First-principles data

Formula  Space group  Method  Remark  Mixing energy relative to Hf2MoIn and Hf2MoTl in the P4/mmm structure [meV/atom]
Hf6Mo3TlIn2  No. 65  AM05  doubtful: it includes the strain energy of another functional's geometry  1.147